Crystal  Case  Functional  Remark  log10 k_fwd (s⁻¹ per site, unit coverages) at 200 °C  log10 k_fwd (s⁻¹ per site, unit coverages) at 300 °C  log10 k_fwd (s⁻¹ per site, unit coverages) at 400 °C
the reaction CoCl2* + H* → CoCl* + HCl* on Co/Si-terminated CoSi(100) precovered with 15.4 H per nm²  1.17 nm² cell  harmonic transition-state theory on optB88-vdW//rev-vdW-DF2  the same calculation in rev-vdW-DF2 missed its lab check on clean surfaces' barriers; no saddle, and the path may rise further  -1.8  0.9  2.9